Calculated properties

Crystal & Symmetry & System & Functional & Result \\
\hline
Pd3SnO8 & P2/m & temperature: 300 & HSE06 & largest principal value of the lattice thermal conductivity tensor at 300 K (HSE06, phonon BTE) 103.41 W/m-K; HSE06-BTE average κ$_{lat}$ at 300 K with no isotope scattering 51.40 W/m-K; HSE06-BTE ratio of four-phonon to total scattering for heat-conducting modes at T = 300 K 5.8 %; HSE06 BTE mean free path Λ$_{50}$ at 50% thermal conductivity accumulation at 300 K 104.1 nm; lattice contribution to the a-axis thermal conductivity at 300 K (HSE06 + BTE) 5.50 W/m-K; HSE06-BTE κ$_l$ ∥ b at 300 K 103.41 W/m-K \\
BiTaO$_4$ & C2/c & - & r2SCAN+rVV10 & ΔE$_f$ -2.5 eV/atom \\
Pt$_5$InBi & P4/mmm & - & r2SCAN & ΔE$_f$ -0.3 eV/atom \\
LiAgGa$_2$Te$_4$ & I$\bar{4}$2m & temperature: 300 & Boltzmann equation in r2SCAN+rVV10 & κ$_l$,avg (300 K, phonon BTE, r2SCAN) 2.80 W/m-K; minimum principal component of κ$_{ph}$(300 K) from the BTE at the r²SCAN level 1.70 W/m-K; ratio of κ$_L$ in the most conductive direction to that in the least conductive at 300 K (Boltzmann transport, r²SCAN) 1.96; average frequency-normalised phonon linewidth at 300 K (Boltzmann transport, r2SCAN) 2.07 %; ratio of coherence conductivity κ$_c$ to total lattice thermal conductivity κ$_L$ at 300 K (BTE with the r2SCAN functional) 2.73 % \\